Calculations on CoGeTe₄ in P3̄m1 with r2SCAN+D4 yield a V/N of 25 A^3/atom.

Calculations on Hf₂CoCuSn₂ in I4̄2d with r2SCAN yield a shear modulus G of 81 GPa and a Young's modulus of 201 GPa.